Computed values

Formula & Theory & Remark & Shortest bond from adsorbate Ru to surface Ru [Å] & Shortest bond from adsorbate C to surface Ru [Å] & Shortest bond from adsorbate O to surface Ru [Å] & Longest Ru-C bond length within the adsorbate [Å] & Longest C-C bond length within the adsorbate [Å] & C-O bond length within the adsorbate [Å] \\
\hline
Ru(C2H5)Cp(CO) adsorbed on Ru(10-11) & rev-vdW-DF2 & a bond is so stretched that an adsorbate may be little more than its pieces & 2.48 & 2.07 & 2.22 & 2.10 & 1.53 & 1.24 \\